{"compound": "B12Cl12Cs3I", "space_group": "#166", "method": "r2SCAN", "mean Bader basin volume V_Bader of Cs [Å^3]": 43.0, "mean Bader basin volume V_Bader of B [Å^3]": 5.7, "mean Bader basin volume V_Bader of I [Å^3]": 73.1, "mean Bader basin volume V_Bader of Cl [Å^3]": 32.3}
{"compound": "Ag2Bi4Sr3", "space_group": "#12", "method": "r²SCAN+rVV10", "mean Bader basin volume V_Bader of Sr [Å^3]": 21.4, "mean Bader basin volume V_Bader of Ag [Å^3]": 23.1, "mean Bader basin volume V_Bader of Bi [Å^3]": 42.4}
{"compound": "InMgNbRu", "space_group": "#216", "method": "r2SCAN", "mean Bader basin volume V_Bader of Mg [Å^3]": 5.4, "mean Bader basin volume V_Bader of Nb [Å^3]": 17.8, "mean Bader basin volume V_Bader of Ru [Å^3]": 23.5, "mean Bader basin volume V_Bader of In [Å^3]": 20.7}
{"compound": "BaCaMg2Ge2", "space_group": "P-3m1", "method": "r2SCAN", "mean Bader basin volume V_Bader of Ba [Å^3]": 30.9, "mean Bader basin volume V_Bader of Ca [Å^3]": 14.7, "mean Bader basin volume V_Bader of Mg [Å^3]": 8.8, "mean Bader basin volume V_Bader of Ge [Å^3]": 47.8}
{"compound": "C8H9N3O2S2", "space_group": "#2", "method": "r²SCAN+rVV10", "mean Bader basin volume V_Bader of C [Å^3]": 9.1, "mean Bader basin volume V_Bader of H [Å^3]": 5.9, "mean Bader basin volume V_Bader of O [Å^3]": 18.4, "mean Bader basin volume V_Bader of N [Å^3]": 14.6, "mean Bader basin volume V_Bader of S [Å^3]": 14.4}
{"compound": "potassium hexafluoronickelate(IV)", "space_group": "#225", "method": "r²SCAN+U", "mean Bader basin volume V_Bader of K [Å^3]": 18.2, "mean Bader basin volume V_Bader of Ni [Å^3]": 6.0, "mean Bader basin volume V_Bader of F [Å^3]": 14.4}
{"compound": "Ni2O5Zn", "space_group": "#59", "method": "r²SCAN+U+rVV10", "mean Bader basin volume V_Bader of Zn [Å^3]": 12.6, "mean Bader basin volume V_Bader of Ni [Å^3]": 9.7, "mean Bader basin volume V_Bader of O [Å^3]": 14.1}
{"compound": "Cs2I8Pa", "space_group": "#12", "method": "r²SCAN+rVV10", "mean Bader basin volume V_Bader of Cs [Å^3]": 40.7, "mean Bader basin volume V_Bader of Pa [Å^3]": 21.0, "mean Bader basin volume V_Bader of I [Å^3]": 51.9}
{"compound": "Ni3RuY4", "space_group": "#123", "method": "r2SCAN", "mean Bader basin volume V_Bader of Y [Å^3]": 15.3, "mean Bader basin volume V_Bader of Ni [Å^3]": 22.4, "mean Bader basin volume V_Bader of Ru [Å^3]": 25.3}
{"compound": "Hf2CuAl3", "space_group": "P63/mmc", "method": "r2SCAN", "mean Bader basin volume V_Bader of Hf [Å^3]": 16.9, "mean Bader basin volume V_Bader of Cu [Å^3]": 19.8, "mean Bader basin volume V_Bader of Al [Å^3]": 14.9}
{"compound": "Au2Zn3", "space_group": "#63", "method": "r2SCAN", "mean Bader basin volume V_Bader of Au [Å^3]": 20.2, "mean Bader basin volume V_Bader of Zn [Å^3]": 12.1}
{"compound": "Bi6In8Sn", "space_group": "#148", "method": "r²SCAN+rVV10", "mean Bader basin volume V_Bader of In [Å^3]": 28.5, "mean Bader basin volume V_Bader of Sn [Å^3]": 29.3, "mean Bader basin volume V_Bader of Bi [Å^3]": 35.3}
{"compound": "K2CeBiSe4", "space_group": "P2/m", "method": "r²SCAN+rVV10", "mean Bader basin volume V_Bader of K [Å^3]": 21.6, "mean Bader basin volume V_Bader of Ce [Å^3]": 21.4, "mean Bader basin volume V_Bader of Bi [Å^3]": 24.1, "mean Bader basin volume V_Bader of Se [Å^3]": 38.9}
{"compound": "Ni2RhGe", "space_group": "Fmmm", "method": "r2SCAN", "mean Bader basin volume V_Bader of Ni [Å^3]": 10.8, "mean Bader basin volume V_Bader of Rh [Å^3]": 14.8, "mean Bader basin volume V_Bader of Ge [Å^3]": 12.2}
{"compound": "CrCs3F7", "space_group": "#55", "method": "r²SCAN+U", "mean Bader basin volume V_Bader of Cs [Å^3]": 34.5, "mean Bader basin volume V_Bader of Cr [Å^3]": 6.3, "mean Bader basin volume V_Bader of F [Å^3]": 15.5}
{"compound": "Mo12NbV6", "space_group": "#2", "method": "r2SCAN", "mean Bader basin volume V_Bader of Nb [Å^3]": 15.1, "mean Bader basin volume V_Bader of V [Å^3]": 11.2, "mean Bader basin volume V_Bader of Mo [Å^3]": 16.8}
{"compound": "Ge2NOSr6", "space_group": "#225", "method": "r²SCAN+rVV10", "mean Bader basin volume V_Bader of Sr [Å^3]": 20.4, "mean Bader basin volume V_Bader of Ge [Å^3]": 51.5, "mean Bader basin volume V_Bader of O [Å^3]": 16.5, "mean Bader basin volume V_Bader of N [Å^3]": 19.1}
{"compound": "Ga6La2Ru", "space_group": "#225", "method": "r2SCAN", "mean Bader basin volume V_Bader of La [Å^3]": 21.9, "mean Bader basin volume V_Bader of Ru [Å^3]": 21.2, "mean Bader basin volume V_Bader of Ga [Å^3]": 19.1}
{"compound": "Sr2MnMoO6", "space_group": "I4/m", "method": "r²SCAN+U", "mean Bader basin volume V_Bader of Sr [Å^3]": 15.7, "mean Bader basin volume V_Bader of Mn [Å^3]": 7.8, "mean Bader basin volume V_Bader of Mo [Å^3]": 9.1, "mean Bader basin volume V_Bader of O [Å^3]": 12.6}
{"compound": "Ca3Fe2Hf2O12Si", "space_group": "#142", "method": "r²SCAN+U", "mean Bader basin volume V_Bader of Ca [Å^3]": 11.6, "mean Bader basin volume V_Bader of Fe [Å^3]": 9.6, "mean Bader basin volume V_Bader of Hf [Å^3]": 9.8, "mean Bader basin volume V_Bader of Si [Å^3]": 2.9, "mean Bader basin volume V_Bader of O [Å^3]": 14.4}
{"compound": "vanadium tetrafluoride", "space_group": "#12", "method": "r²SCAN+U+rVV10", "mean Bader basin volume V_Bader of V [Å^3]": 6.9, "mean Bader basin volume V_Bader of F [Å^3]": 13.6}
{"compound": "CaMnF5", "space_group": "P21/c", "method": "r²SCAN+U", "mean Bader basin volume V_Bader of Ca [Å^3]": 12.0, "mean Bader basin volume V_Bader of Mn [Å^3]": 7.6, "mean Bader basin volume V_Bader of F [Å^3]": 15.9}
{"compound": "AgCaGaSr", "space_group": "#38", "method": "r2SCAN", "mean Bader basin volume V_Bader of Sr [Å^3]": 22.6, "mean Bader basin volume V_Bader of Ca [Å^3]": 17.5, "mean Bader basin volume V_Bader of Ag [Å^3]": 38.2, "mean Bader basin volume V_Bader of Ga [Å^3]": 38.2}
{"compound": "NbV4Cr5", "space_group": "P4/mmm", "method": "r2SCAN", "mean Bader basin volume V_Bader of Nb [Å^3]": 15.7, "mean Bader basin volume V_Bader of V [Å^3]": 11.7, "mean Bader basin volume V_Bader of Cr [Å^3]": 14.1}
{"compound": "PdPt3V2", "space_group": "#65", "method": "r2SCAN", "mean Bader basin volume V_Bader of V [Å^3]": 9.7, "mean Bader basin volume V_Bader of Pd [Å^3]": 14.8, "mean Bader basin volume V_Bader of Pt [Å^3]": 17.9}
{"compound": "BaMnSiSe4", "space_group": "P21/m", "method": "r²SCAN+rVV10", "mean Bader basin volume V_Bader of Ba [Å^3]": 27.8, "mean Bader basin volume V_Bader of Mn [Å^3]": 13.9, "mean Bader basin volume V_Bader of Si [Å^3]": 7.9, "mean Bader basin volume V_Bader of Se [Å^3]": 33.8}
{"compound": "KO6Os2", "space_group": "#2", "method": "r2SCAN", "mean Bader basin volume V_Bader of K [Å^3]": 17.7, "mean Bader basin volume V_Bader of Os [Å^3]": 10.2, "mean Bader basin volume V_Bader of O [Å^3]": 12.2}
{"compound": "AlRb3Sb2", "space_group": "#72", "method": "r²SCAN+rVV10", "mean Bader basin volume V_Bader of Rb [Å^3]": 33.4, "mean Bader basin volume V_Bader of Al [Å^3]": 11.8, "mean Bader basin volume V_Bader of Sb [Å^3]": 61.9}
{"compound": "Al4Fe3Ni", "space_group": "#123", "method": "r2SCAN", "mean Bader basin volume V_Bader of Fe [Å^3]": 16.3, "mean Bader basin volume V_Bader of Ni [Å^3]": 17.9, "mean Bader basin volume V_Bader of Al [Å^3]": 8.5}
{"compound": "Al2Pd4ScY", "space_group": "#187", "method": "r2SCAN", "mean Bader basin volume V_Bader of Y [Å^3]": 15.1, "mean Bader basin volume V_Bader of Sc [Å^3]": 11.1, "mean Bader basin volume V_Bader of Pd [Å^3]": 24.3, "mean Bader basin volume V_Bader of Al [Å^3]": 9.6}
{"compound": "AgLaO8Se2", "space_group": "#2", "method": "r2SCAN", "mean Bader basin volume V_Bader of Ag [Å^3]": 20.2, "mean Bader basin volume V_Bader of La [Å^3]": 17.8, "mean Bader basin volume V_Bader of Se [Å^3]": 8.2, "mean Bader basin volume V_Bader of O [Å^3]": 15.2}
{"compound": "Mn2Ir6B", "space_group": "Fm-3m", "method": "r2SCAN", "mean Bader basin volume V_Bader of Mn [Å^3]": 9.7, "mean Bader basin volume V_Bader of Ir [Å^3]": 16.4, "mean Bader basin volume V_Bader of B [Å^3]": 4.8}